an isolated pair of neutral Ag and Te atoms (lowest electronic state found) was studied in scalar-relativistic r2SCAN, where its highest occupied orbital energy (2.4 Å apart) equals -5.01 eV. Within scalar-relativistic r2SCAN, a single gas-phase pair of neutral Nb and Te atoms (lowest-energy electronic state found) is found to have a highest occupied orbital energy (1.4 Å apart) of -3.53 eV, a highest occupied orbital energy (1.5 Å apart) of -3.73 eV, a highest occupied orbital energy (1.6 Å apart) of -3.95 eV, a highest occupied orbital energy (1.8 Å apart) of -4.11 eV, a highest occupied orbital energy (2 Å apart) of -4.07 eV and a highest occupied orbital energy (2.2 Å apart) of -4.24 eV. an isolated pair of neutral Ne and Cs atoms (lowest electronic state found) was studied in scalar-relativistic r2SCAN, where its highest occupied orbital energy (3.25 Å apart) equals -2.26 eV. Within scalar-relativistic r2SCAN, a single gas-phase pair of neutral Li and Lu atoms (lowest-energy electronic state found) is found to have a highest occupied orbital energy (0.9 Å apart) of -4.32 eV, a highest occupied orbital energy (1 Å apart) of -4.30 eV, a highest occupied orbital energy (1.1 Å apart) of -4.24 eV, a highest occupied orbital energy (1.2 Å apart) of -4.20 eV, a highest occupied orbital energy (1.3 Å apart) of -4.19 eV and a highest occupied orbital energy (1.4 Å apart) of -4.19 eV.